PET-OMAD-S (machine-learned potential) gives ZrWC2 in P-6m2 a bulk modulus of 257 GPa.
MACE-MPA-0+D3(BJ) (machine-learned potential) gives Cu2WS2Se2 in Fmm2 a bulk modulus of 29 GPa.
PET-OMat-S (machine-learned potential) gives Y4P3N in Pm-3m a bulk modulus of 90 GPa.
DFT (PBEsol) predicts that Ga4Sb3As in P-43m has a bulk modulus of 56 GPa.
PET-MAD-S 1.6 (machine-learned potential) gives cubic ordered Cs<sub>0.5</sub>Rb<sub>0.5</sub>CdF<sub>3</sub> in Fm-3m, cubic a bulk modulus of 63 GPa.
MACE-MPA-0 (machine-learned potential) predicts that trigonal Ba<sub>3</sub>Zn<sub>3</sub>As<sub>2</sub>TeO<sub>14</sub> in P321, trigonal has a bulk modulus of 73 GPa.
PET-OMat-S (machine-learned potential) gives trigonal LuSc<sub>3</sub>Os<sub>8</sub> in P3m1, trigonal a bulk modulus of 229 GPa.
PET-OMat-S (machine-learned potential) predicts that orthorhombic Mn<sub>2</sub>RuGe in Ama2, orthorhombic has a bulk modulus of 182 GPa.
DFT (PBEsol) gives trigonal In<sub>2</sub>GaAl<sub>3</sub>P<sub>6</sub> in P31m, trigonal a bulk modulus of 79 GPa.
DFT (PBEsol) predicts that tetragonal Ag<sub>3</sub>Al<sub>4</sub> in I4/mmm, tetragonal has a bulk modulus of 100 GPa.
GFN1-xTB (tight binding) gives tetragonal Al<sub>2</sub>GaBAs<sub>4</sub> in P-42m, tetragonal a bulk modulus of 78 GPa.
rigid-ion Morse (force field) predicts that Mg2TiGeO6 in R3 has a bulk modulus of 175 GPa.
PBE+D4 predicts that hexagonal ordered GaTe<sub>0.5</sub>Se<sub>0.5</sub> in P-6m2, hexagonal has a bulk modulus of 31 GPa.
MACE-MPA-0 (machine-learned potential) gives rhombohedral BaScAlB<sub>2</sub>O<sub>7</sub> in R3, rhombohedral a bulk modulus of 78 GPa.
PET-OMat-S (machine-learned potential) gives orthorhombic ordered Na<sub>0.75</sub>Li<sub>0.25</sub>Br<sub>0.5</sub>Cl<sub>0.5</sub> in Cmm2, orthorhombic a bulk modulus of 16 GPa.
r2SCAN meta-GGA predicts that fcc Ag has a bulk modulus of 105 GPa. When it is measured, the bulk modulus is 100.7 GPa (298 K, isothermal).